Simulation summary

We ran rev-vdW-DF2 on BH2OC(CH3)(CHC(CH3)(O)) on the (100) surface of iridium (remark: a bond is so stretched that an adsorbate may be little more than its pieces; a lower, chelated state may have been missed; some starts fell apart, so it may be short-lived) and found that its nearest-neighbour B_ads–Ir_surf distance is 2.22 Å, its nearest-neighbour H_ads–Ir_surf distance is 1.67 Å, its nearest-neighbour O_ads–Ir_surf distance is 2.01 Å, its nearest-neighbour C_ads–Ir_surf distance is 2.10 Å, its intramolecular B–H bond length of the adsorbed species is 1.20 Å and its intramolecular B–O bond length of the adsorbed species is 1.46 Å.